1. amorphous InGaZnO_x (In/Ga/Zn molar ratio 1/3/2), In atom (bonded to 4 O and 1 H; to 5 O without the defect; 1.76 Å from the defect) at an O vacancy holding one H (charge -1; as H on metal; the missing O was bonded to 2 In and 1 Ga; nearest metals Ga at 1.8 Å, In at 1.8 Å, In at 2.0 Å, Ga at 3.2 Å and Ga at 3.2 Å): DFT-r2SCAN (remark: such values missed their lab check, which had only other elements; a learned potential made the glass; it may ionize in a larger cell; metals trap two of the electrons, and in HSE06 such forms are almost never as stable as charge +1) ¹¹⁵In C_Q 241 MHz, electric field gradient asymmetry parameter 0.45
2. substitutional fluorine impurity (F_O) in low-density (5.24 g cm⁻³) amorphous InGaZnO$_4$, at an O site originally bonded to Ga at 1.87 Å, In at 2.11 Å, In at 2.15 Å: DFT-r2SCAN (remark: a learned potential made the glass; not checked against measurements; one site in one model) incorporation energy of ½F$_2$ into the O vacancy (initial charge 0, final charge +1, Fermi energy at the CBM, negative if exothermic) -4.23 eV, incorporation energy of ½F$_2$ into the O vacancy (initial charge +2, final charge +1, Fermi energy at the CBM, negative if exothermic) -4.39 eV
3. copper (Cu) (Fm$\bar{3}$m, #225), suspended (100)-oriented film, 3.93 nm in thickness,, 22 atomic layers, 300 K, current along [001]: PBEsol on rescaled r2SCAN geometries (remark: not checked against measurements) ballistic conductance per unit width G/W 55.5 G₀/nm, Sharvin conductance per unit cross section G$_{Sh}$/A 1.10 ×10¹⁵ S/m², area-normalized ballistic conductance relative to bulk 0.981, σ/σ$_{bulk}$ (same constant τ) 0.958
4. gas-phase reaction NbCl5 + H2O → NbCl4(OH) + HCl: transition-state theory on CCSD(T)//PBE0-D3(BJ) (remark: not checked against measurements; the barrier from the reactants' complex may be much higher) log10 of the rate per molecule in s⁻¹ at a co-reactant partial pressure of 100 Pa and 200 °C 1.1, log10 of the rate per molecule in s⁻¹ at a co-reactant partial pressure of 100 Pa and 300 °C 1.4, log10 of the rate per molecule in s⁻¹ at a co-reactant partial pressure of 100 Pa and 400 °C 1.7
5. gas-phase reaction Cu(NMe2) → CuH + MeN=CH2: transition-state theory on ωB97M(2)//PBE0-D3(BJ) (remark: not checked against measurements) decadic logarithm of k∞ in s⁻¹ at a temperature of 200 °C -2.4, decadic logarithm of k∞ in s⁻¹ at a temperature of 300 °C 0.4, decadic logarithm of k∞ in s⁻¹ at a temperature of 400 °C 2.4
6. Ge(100)-(2×1), with one H on each dimer atom, reaction Ge-H* + InMe3 → Ge-InMe2* + CH4 (ligand exchange on a hydrogen-ended surface), 1.28 nm² cell: transition-state theory on ωB97M-V//r2SCAN+rVV10 with a CCSD(T) cluster correction (remark: not checked against measurements) log10 of the reaction rate per free site in s⁻¹ from the gas at 1 Torr and 100 °C -7.1, log10 of the reaction rate per free site in s⁻¹ from the gas at 1 Torr and 200 °C -5.6, log10 of the reaction rate per free site in s⁻¹ from the gas at 1 Torr and 300 °C -4.6, log10 of the reaction rate per free site in s⁻¹ from the gas at 1 Torr and 400 °C -3.8, lg(k/s⁻¹), adsorbed state → TS, at 100 °C -2.3, lg(k/s⁻¹), adsorbed state → TS, at 200 °C 0.8
7. ferroelectric lithium tantalate, Mo$_{Ta}$ defect: DFT-HSE06 (remark: this charge state isn't settled) nearest-neighbour Mo–O distance, charge state +1 1.79 Å, off-center displacement of Mo (charge state +1) 0.03 Å, nearest-neighbour Mo–O distance, charge state 0 1.79 Å, off-center displacement of Mo (charge state 0) 0.04 Å, nearest-neighbour Mo–O distance, charge state -1 1.94 Å, off-center displacement of Mo (charge state -1) 0.05 Å
8. chd adsorbed on Ir(111), chd: 1,3-cyclohexadiene: rev-vdW-DF2 (remark: this method missed its lab check on binding energies) adsorption free energy in the harmonic approximation at 200 °C and 10 Pa -1.11 eV, adsorption free energy in the harmonic approximation at 300 °C and 10 Pa -0.81 eV, adsorption free energy in the harmonic approximation at 400 °C and 10 Pa -0.52 eV